Task: estimate the r2SCAN result for a Ga atom (bonded to 4 O; 3.25 Å from the defect) at interstitial H (charge +1; as a hydroxyl; nearest metals Zn at 2.6 Å, In at 2.7 Å, In at 2.8 Å, Ga at 3.2 Å and Ga at 3.2 Å) in InGaZnO4 (amorphous, low density, 5.53 g/cm³) (remark: such values missed their lab check; a learned potential made the glass; includes a lasting rearrangement of the glass; the sign means little, as η is near 1).
Answer: quadrupole interaction constant C_Q of the ⁷¹Ga nucleus -14.0 MHz and η (EFG) 0.96

Q: What does r2SCAN ΔSCF on r2SCAN+rVV10 geometries give for an O atom (in CO; bonded to C) of the adsorbed product of the step Mo(CO)6 → Mo(CO)5* + CO* on bare (111)-oriented copper surface (coverage 1.14 × 10¹⁴ cm⁻²) (remark: not checked against measurements; the product may have lower forms)?
A: The O 1s binding energy plus the adsorbate-free surface's work function, minus the 1s binding energy of O bonded to C in gaseous hexacarbonylmolybdenum is -3.59 eV, the initial-state part of the O 1s shift (relative to O bonded to C in gaseous hexacarbonylmolybdenum, after adding the adsorbate-free surface's work function) is -0.39 eV and the final-state (screening) part of the O 1s shift (relative to O bonded to C in gaseous hexacarbonylmolybdenum, after adding the adsorbate-free surface's work function) is -3.20 eV.

Task: estimate the HSE06-D3//r2SCAN+rVV10 result for acetylacetone (enol) adsorbed on β-Si3N4(0001) with 6.0 NH2 and 6.0 NH per nm² (coverage 0.67 per nm², intact) (remark: not checked against measurements; at best metastable, as a reacted form is lower in r2SCAN+rVV10).
Answer: energy of adsorption, negative when adsorption is favorable -0.54 eV

Task: estimate the rev-vdW-DF2 result for H adatom on Mo(110) precovered with 5.3 CH3 per nm² (surface cell area 1.12 nm²).
Answer: d(H_ads–Mo_surf), shortest 1.89 Å

Q: What does scalar-relativistic LDA give for an isolated pair of neutral Mn and Lu atoms (lowest electronic state found, relative to the separate atoms) (remark: not checked against measurements)?
A: The pair interaction energy at an interatomic distance of 0.7 Å is 633.3 eV, the pair interaction energy at an interatomic distance of 0.8 Å is 349.9 eV, the pair interaction energy at an interatomic distance of 0.9 Å is 197.3 eV, the pair interaction energy at an interatomic distance of 1 Å is 113.8 eV, the pair interaction energy at an interatomic distance of 1.1 Å is 66.21 eV and the pair interaction energy at an interatomic distance of 1.2 Å is 38.13 eV.

Q: What does r2SCAN+rVV10//rev-vdW-DF2 give for the Zr* adlayer on Si-terminated ZrSi2(021) (cell axes c < a < b) (surface cell area 0.92 nm²) (remark: not checked against measurements; may include the slab's own magnetism)?
A: The mean formation energy per adsorbate under Zr-rich conditions (μ_Zr of the bulk solid) at 9.8 nm⁻² is -0.37 eV.

Q: What does r2SCAN ΔSCF on r2SCAN+rVV10 geometries give for an O atom (bonded to C, and to Si of the surface) of intact adsorbed HCHO on clean Si(100)-p(2×2) surface with asymmetric dimers (coverage 0.85 × 10¹⁴ cm⁻²) (remark: not checked against measurements)?
A: The O 1s core-level shift with respect to C-bound O in gaseous HCHO is -3.25 eV, the initial-state contribution to the O 1s core-level shift relative to O bonded to C in gas-phase HCHO is 0.06 eV and the final-state contribution to the O 1s core-level shift relative to O bonded to C in gas-phase HCHO is -3.31 eV.

Task: estimate the optB88-vdW//rev-vdW-DF2 result for Ru(cyclo[C(C(CH3)2)CHCHC(CH3)CHCH])(chd) adsorbed on Ru(0001) (chd: 1,3-cyclohexadiene) (remark: the same calculation in rev-vdW-DF2 missed its lab check; a bond is so stretched that an adsorbate may be little more than its pieces; some starts fell apart, so it may be short-lived).
Answer: formation energy relative to Ru(s), CH4(g) and H2(g) 12.46 eV

Q: What does LAK give for ThMn12-type TiBe12 (r2SCAN-optimized geometry)?
A: The average Fermi velocity is 6.90 ×10⁵ m/s.

Task: estimate the r2SCAN-D4//PBE0-D3(BJ) result for the gas-phase reaction Hf(CF3)(OMe)3 → Hf(CF3)(OMe)2 + OMe (remark: not checked against measurements; a species has a lower, rearranged form).
Answer: bond dissociation energy at 298 K (as an enthalpy) 497.9 kJ mol⁻¹

Task: estimate the HSE06 result for H_i near the SiO2/GaN interfaces (polar faces of GaN) (z = 4.8 Å into the GaN from interface 2, GaN N face (000-1) against SiO2, coordination 1 N (q = +1) and 3 Ga (q = -1)) (remark: one site in one model; one charge is only metastable; this method missed its lab check).
Answer: +1/0 trap level above the GaN valence band edge 3.80 eV, trap level (+1/0) below EC of GaN -0.59 eV, (+1/0) charge transition level above the VBM of amorphous SiO2 4.87 eV and conduction band minimum of amorphous SiO2 minus the (+1/0) charge transition level 2.60 eV

Q: What does ωB97X-D3(BJ) give for gaseous Ru(CO)2 (name: dicarbonylruthenium)?
A: The Hirshfeld partial charge on ruthenium is 0.25 e and the Hirshfeld partial charge on each coordinated CO is -0.13 e.

Task: estimate the r2SCAN+rVV10 result for 2-butyne adsorbed on α-cristobalite SiO2(101) with 4.9 single silanols per nm² (coverage 0.61 × 10¹⁴ cm⁻², molecular state).
Answer: net atoms-in-molecules (Bader) charge on the adsorbate 0.05 e and shift in the local vacuum level above the surface upon adsorption -0.20 eV

Task: estimate the DD-PBE0 result for V_O in amorphous In-Ga-Zn-O (In:Ga:Zn = 2:3:1 at. ratio) (174-atom cell, configuration 2, Fermi energy at the conduction band edge, ½O2 reference) (remark: a learned potential made the glass; not checked against measurements; the highest saddle's energy is only estimated; corrected for the glass's own relaxation).
Answer: E_f + Em (lowest formation energy, long-range migration barrier), q = +2 4.60 eV

Q: What does PBEsol ΔSCF on r2SCAN+rVV10 geometries give for a Si atom (in SiH2; bonded to 2 H, and to N and 2 Ta of the surface) of reacted trisilylamine (split into SiH2 (on N and Ta), 3 × H (on Ta) and H4NSi2 (on N and Ta)) on structurally distorted (100)-oriented cubic TaN with a bare surface (coverage 0.65 × 10¹⁴ cm⁻²) (remark: its lab check passed, but had no case like this; the thin slab distorts; the surface is metastable, as it has a lower form; the slab is probably too thin, so it may be 0.4 eV off; other products may be lower)?
A: The EB(Si 2p3/2) (EF = 0, calibrated to one experimental line) is 100.33 eV.

Task: estimate the PBEsol ΔSCF on r2SCAN+rVV10 geometries result for a C atom (in C2H3O2; bonded to 3 H and C) of reacted acetic acid (split into C2H3O2 (on Hf) and H (on N)) on aminated m-HfO2(001) with 3.8 bridging NH2/nm² and 3.8 bridging OH/nm² (coverage 0.95 × 10¹⁴ cm⁻²) (remark: not checked against measurements; the surface is metastable, as it has a lower form; other products may be lower).
Answer: C 1s binding energy shift relative to C bonded to 3 H and C in gas-phase AcOH -1.95 eV

Task: estimate the r2SCAN on HSE06 geometries result for a vacancy of Al next to a vacancy of N in wurtzite AlN (P63mc) (charge -1, spin 1/2, about Cs symmetry, nucleus: Al with 3 N at 1.82 to 1.84 Å, 3.37 Å from the atom with the most spin) (remark: the isotropic part lacks core polarization).
Answer: ²⁷Al isotropic hyperfine coupling constant 36.0 MHz and ²⁷Al anisotropic hyperfine constant b (A∥ = a + 2b) 10.2 MHz

Q: What does r2SCAN give for a Zn atom (neighbours O at 1.85, 1.97 and 1.97 Å; nearest metal Ga at 2.71 Å; 2.04 Å from the defect) at an O vacancy (charge +1; the missing O was bonded to 1 Ga and 2 Zn; nearest metals Ga at 1.7 Å, Zn at 2.0 Å, Zn at 2.1 Å, Zn at 2.9 Å and Zn at 3.8 Å) in non-crystalline Ga-Zn oxide of metal composition Ga:Zn = 1:1 (remark: a learned potential made the glass; this form is never the stable one in HSE06)?
A: The l = 0 component of the spin population in the atom's PAW augmentation sphere is 0.007 electrons, the p-projected spin density integrated over the atomic PAW sphere is 0.015 electrons and the on-site d spin population (PAW sphere) is 0.011 electrons.

Task: estimate the ωB97M-V//ωB97X-D3(BJ) result for gaseous ZnMe(OCH2CF3) (name: methyl(2,2,2-trifluoroethoxo)zinc) (remark: not checked against measurements).
Answer: first vertical ionization energy 10.14 eV, first adiabatic ionization energy 9.64 eV, adiabatic electron affinity EA_ad 0.14 eV and E(neutral) − E(anion) at the anion's equilibrium geometry 1.20 eV

Q: What does r2SCAN molecular dynamics give for one impact of a neutral 6.8 eV Xe atom on clean (111)-oriented platinum surface (45° off-normal incidence, aimed along a line 1.61 Å from one top-layer Pt atom and 1.20 Å from another, substrate temperature 0 K, depths relative to the highest substrate atom, negative above it) (remark: one trajectory, not a mean)?
A: The potential energy change ΔV at 1.3 fs along the trajectory is -0.06 eV, the potential energy change ΔV at 24 fs along the trajectory is -0.11 eV, the potential energy change ΔV at 44.4 fs along the trajectory is -0.12 eV, the potential energy change ΔV at 64.8 fs along the trajectory is -0.03 eV, the potential energy change ΔV at 85.6 fs along the trajectory is 0.63 eV and the potential energy change ΔV at 103.6 fs along the trajectory is 1.67 eV.

Task: estimate the RPBE + dilute-defect thermodynamics with r2SCAN vibrations result for Al vacancy in RhAl (Pm-3m) (remark: the same calculation in r2SCAN missed its lab check on diffusion in compounds).
Answer: log10 of the equilibrium defect site fraction (per lattice site) at 400 °C, on-stoichiometry -7.1, log10 ceq (per lattice site) at 400 °C, Al-rich by 0.2 at.% -11.8 and log10 ceq (per lattice site) at 400 °C, Rh-rich by 0.2 at.% -2.4

Q: What does LAK on r2SCAN geometries give for an O atom (neighbours Zn at 1.98 Å (which has 4 O), In at 2.11 Å (6 O), In at 2.11 Å (6 O), In at 2.54 Å (7 O); 2.55 Å from the defect) at interstitial H (charge 0; as H on metal; nearest metals Zn at 1.7 Å, Zn at 2.3 Å, Ga at 2.9 Å, Ga at 3.2 Å and Ga at 3.3 Å) in amorphous oxide with a metal composition of In:Ga:Zn = 3:2:1 (remark: a learned potential made the glass; the structure isn't a minimum in HSE06; this form is never the stable one in HSE06)?
A: The ¹⁷O isotropic hfcc is -56.8 MHz, the smallest-magnitude principal value of the ¹⁷O hyperfine tensor is -39.1 MHz, the intermediate-magnitude principal component of the oxygen-17 hyperfine interaction is -39.3 MHz and the largest-magnitude principal value of the ¹⁷O hyperfine tensor is -92.1 MHz.

Task: estimate the r2SCAN+rVV10 result for Y incorporated on the As sublattice (Y_As) in alpha-As2Te3 (C2/m) (Wyckoff position 4i, 3-fold coordinated by Te, average bond length 2.67 Å).
Answer: minimum Y–Te interatomic distance in charge state 0 3.03 Å and magnitude of the Y displacement from its lattice site for defect charge 0 0.85 Å

Task: estimate the LAK ΔSCF on r2SCAN geometries result for an In atom (neighbours O at 2.04, 2.06, 2.13, 2.15 and 2.27 Å; nearest metal In at 3.17 Å; 2.32 Å from the defect) at interstitial H (charge +1; as a hydroxyl; nearest metals In at 2.3 Å, In at 2.5 Å, In at 2.6 Å, Ga at 2.6 Å and In at 3.2 Å) in amorphous oxide with a metal composition of In:Ga:Zn = 5:1:3 (remark: not checked against measurements; a learned potential made the glass; without the cell's charged background, about 0.2 eV higher per unit of positive charge).
Answer: ΔBE(In 3d) relative to the In mean in the defect-free film 0.35 eV

Q: What does r2SCAN give for Cl incorporated on the C sublattice (Cl_C) in monoclinic B4C (Cm) (site 2a, first coordination shell 4 × B, average site–B distance 1.56 Å)?
A: The no. of unpaired electrons for defect charge +3 is 0.0, the no. of unpaired electrons for defect charge +2 is 1, the no. of unpaired electrons for defect charge +1 is 0.0, the no. of unpaired electrons for defect charge 0 is 1, the no. of unpaired electrons for defect charge -2 is 1 and the on-site magnetic moment of Cl in the +2 charge state, integrated over the PAW sphere is 0.00 Bohr magnetons.

Q: What does PBEsol give for monoclinic ZrO2, space group P21/c, with Zn on 3.12% and Mo on 3.12% of cation sites (zero pressure, one Zr30ZnMoO64 SQS) (remark: not checked against measurements)?
A: The smallest pseudocubic lattice constant is 5.118 Å, the pseudocubic lattice parameter bpc, with apc ≤ bpc ≤ cpc is 5.199 Å and the longest pseudocubic lattice parameter is 5.288 Å.

Q: What does r2SCAN on r2SCAN+rVV10 geometries give for a free-standing (10-10) film of 4 cation layers cut from α (corundum, R-3c) Al2O3 (indexed on a 4.8 × 4.8 × 13.0 Å cell, bare) (remark: not checked against measurements; the film left that phase as it relaxed, and what it became depends on the search)?
A: The surface excess energy per unit area relative to the parent crystal, averaged over both sides is 1.761 J m-2, the energy relative to the bulk α (corundum, R-3c) phase is 845.8 meV per cation and the size of the vacuum-level shift from one face to the other is 0.00 eV.

Task: estimate the r2SCAN+rVV10 result for polar orthorhombic (Pca21) Hf0.5Zr0.5O2 with Sn on 6.25% of the cation sites and uncompensated vacancies on 1.56% of the O sites (stress-free, one quasi-random Hf15Zr15Sn2O63 cell).
Answer: volume per cation site 33.57 Å³ and mean polar displacement of the anions from their fluorite sites 0.277 Å

Q: What does r2SCAN+rVV10//rev-vdW-DF2 give for the surface reaction Al(C2H5)3(a) → Al(C2H5)2(a) + C2H5(a) on Al-terminated θ-CuAl2(001) in the presence of preadsorbed Cl (8.2 atoms nm⁻²) (surface cell area 1.46 nm²) (remark: the same calculation in rev-vdW-DF2 missed its lab check on clean surfaces' barriers; the surface itself rearranges; it binds differently on the clean surface)?
A: The ETS(covered) − ETS(clean), both relative to the gas phase is 1.32 eV.

Task: estimate the r2SCAN result for an O atom (bonded to 2 In and 1 Ga at 1.81 to 2.10 Å) in amorphous oxide with a metal composition of In:Ga:Zn = 1:1:2 (melt-quench model no. 6, without defects) (remark: such values missed their lab check; a learned potential made the glass).
Answer: ¹⁷O quadrupolar coupling constant C_Q 4.40 MHz and η (EFG) 0.70

Q: What does ωB97M-V//ωB97X-D3(BJ) give for the gas-phase dissociation Zr(MeCp)2Me → Zr(MeCp)Me + MeCp (remark: not checked against measurements)?
A: The BDE(0 K) is 4.76 eV.

Q: What does LC-ωPBE-D3(BJ)/SMD//B3LYP-D4 with no outer waters give for the solution-phase exchange [MoO3(OH)]⁻ + C6H6O ⇄ [MoO3(C6H5O)]⁻ + H2O (solvent: water) (ligand, in any protonation state: phenolate) (remark: not checked against measurements, and ωB97M-V/SMD's mean absolute error on binding constants is 8.1 log units)?
A: The log10 equilibrium constant (25 °C) is -2.0.